Calculated properties

The oxygen-silicon pair (OC–SiC) in 4H-SiC in P6₃mc (4H host, one h and one k site of the C sublattice, +1 charge state, spin-1/2, near-Cs symmetry) was studied in HSE06 hybrid DFT (remark: this charge is never the stable one), where its total carbon spin population equals 0.19 electrons, its total oxygen spin population equals 0.10 electrons and its total silicon spin population equals 0.70 electrons.